DFT results

- wurtzite-structure ZnO with 4.17% cation-site occupancy by silicon and 4.17% charge-compensating metal-site vacancies, cell and ions relaxed to zero stress, single Zn₄₄Si₂O₄₈ SQS cell: GGA-PBEsol (remark: the same calculation in r2SCAN+rVV10 missed its lab check) optical dielectric constant normal to the c-axis 4.85, ion-clamped dielectric constant parallel to c 4.93